Calculated properties

crystal & space group & method & calculated electronic band gap [eV] \\
\hline
tin hafnium fluoride Sn$_{2}$HfF$_{8}$ & C2/m, No. 12 & rVV10 & 3.83 \\